compound, space group, system, method, result
Sc₅ZrRh₆, Cmmm, "(010) face, 20.2 Å thick layer", r²SCAN, mean distance to the closest neighbouring atom 2.747 Å; separation of the film's two opposite outermost atomic planes 18.38 Å; separation of the closest pair of atoms 2.613 Å
RhGa₄, P-42₁c, "(001) face, 9.7 Å thick layer", r²SCAN, mean distance to the closest neighbouring atom 2.507 Å; separation of the film's two opposite outermost atomic planes 8.658 Å; separation of the closest pair of atoms 2.472 Å
Ga2AlPAs2, Imm2, "(010) surface, 7.9 Å film", r²SCAN, mean distance to the closest neighbouring atom 2.386 Å; separation of the film's two opposite outermost atomic planes 6.481 Å; separation of the closest pair of atoms 2.331 Å
Y₂Ge₃, Immm, "(001) face, 4.2 Å thick layer", r²SCAN, mean distance to the closest neighbouring atom 2.810 Å; separation of the film's two opposite outermost atomic planes 3.237 Å; separation of the closest pair of atoms 2.716 Å
ZrCoSi₃, Cmmm, "(100) face, 7.6 Å thick layer", r²SCAN, mean distance to the closest neighbouring atom 2.336 Å; separation of the film's two opposite outermost atomic planes 6.064 Å; separation of the closest pair of atoms 2.152 Å
La₃RuSn, P2₁/m, "(010) face, 3.6 Å thick layer", GGA-PBEsol, mean distance to the closest neighbouring atom 2.592 Å; separation of the film's two opposite outermost atomic planes 3.240 Å; separation of the closest pair of atoms 2.522 Å
MgPd₆Zn₅, Cmmm, "(010) face, 18.4 Å thick layer", r²SCAN, mean distance to the closest neighbouring atom 2.626 Å; separation of the film's two opposite outermost atomic planes 16.58 Å; separation of the closest pair of atoms 2.592 Å
vanadia, P2₁/c, "ultrathin sheet, number of layers: 2", r2SCAN+D3(BJ), mean distance to the closest neighbouring atom 1.654 Å; distance between the outermost atomic planes 7.515 Å; average interlayer distance d 3.635 Å